Computed values

La3Te2S (P-3m1) by GGA-PBEsol -> bulk modulus 69 GPa
Ba2HfZrN4 (I-4, tetragonal) by GGA-PBEsol -> bulk modulus 87 GPa
Ca6SSe5 (C2/m, monoclinic) by PET-OMat-S+D3(BJ) (machine-learned potential) -> bulk modulus 56 GPa
GaAlB2Sb4 (Pmm2) by SevenNet-l3i5 (machine-learned potential) -> bulk modulus 56 GPa
ScZrTi2P2 (I4mm, tetragonal) by PET-OMat-S (machine-learned potential) -> bulk modulus 132 GPa
Pd3Si (Pm-3m, cubic) by MACE-MPA-0 (machine-learned potential) -> bulk modulus 185 GPa
Pt2CuZn (Cmmm, orthorhombic) by PET-OMat-S (machine-learned potential) -> bulk modulus 180 GPa
Na2AgPO4 (I-42m, tetragonal) by MACE-MPA-0 (machine-learned potential) -> bulk modulus 60 GPa
BaAl2PbO6 (R-3, rhombohedral) by GGA-PBEsol -> bulk modulus 103 GPa
rock-salt PbSe (Fm-3m) by PET-OMAD-S (machine-learned potential) -> bulk modulus 48 GPa [expt.: bulk modulus 54 GPa (cubic, from single-crystal elastic constants)]
Cs2TaSCl5 (I4mm, tetragonal) by PET-MAD-S 1.6+D3(BJ) (machine-learned potential) -> bulk modulus 15 GPa
Mg2CdC3N6 (C2/m, monoclinic) by GGA-PBEsol -> bulk modulus 101 GPa
Cd6MgS7 (R3m) by GGA-PBEsol -> bulk modulus 61 GPa
Hf2NS (P6_3/mmc, hexagonal) by GGA-PBEsol -> bulk modulus 199 GPa
LaIrC2 (Cmcm, orthorhombic) by PET-OMat-S (machine-learned potential) -> bulk modulus 157 GPa
AgNb2B6 (P6/mmm, hexagonal) by GGA-PBEsol -> bulk modulus 258 GPa